DFT-r2SCAN gives a Zn atom (bonded to 4 O; 2.47 Å from the defect) at interstitial H (charge +1; as a hydroxyl; nearest metals Zn at 2.5 Å, In at 2.6 Å, Zn at 2.6 Å, In at 2.8 Å and In at 3.0 Å) in amorphous InGaZnO4 of low density (4.75 g/cm³) (remark: not checked against measurements; a learned potential made the glass; without the cell's charged background, about 0.2 eV higher per unit of positive charge; with the core hole its sign may differ) a Zn 1s binding energy shift without final-state effects, relative to the Zn average in the defect-free film of 0.62 eV and an initial-state ΔBE(Zn 1s) vs. the same atom without the defect of 0.44 eV.